First-principles data

HSE06 ΔSCF on r2SCAN+rVV10 geometries gives a surface Al atom (bonded to 6 O; 0.7 Å below the adsorbate-free surface's top heavy atom) beside reacted SiMe2Cl2 (split into C2H6ClSi (on O) and Cl (on Al)) on bare α-Al2O3(0001) (coverage 0.73 per nm²) (remark: its lab check passed, but had no case like this; its calibration, in a metal, may not carry over; other products may be lower) a core-level Al 2p3/2 binding energy (from the vacuum level of the adsorbate-free surface, calibrated to one measured line) of 78.65 eV.
PBEsol ΔSCF on r2SCAN+rVV10 geometries predicts that a surface Al atom (bonded to 3 N, and to N of the adsorbate; 0.1 Å above the adsorbate-free surface's top heavy atom; one of 3 alike) beside reacted ZrCp(NMe2)3 (split into C9H17N2Zr (on Al and N) and C2H6N (on Al)) on bare (10-10) face of AlN (at a coverage of 0.59/nm²) (remark: its lab check passed, but had no case like this; its calibration, in a metal, may not carry over; other products may be lower) has a core-level Al 2p3/2 binding energy (from the vacuum level of the adsorbate-free surface, calibrated to one measured line) of 77.49 eV.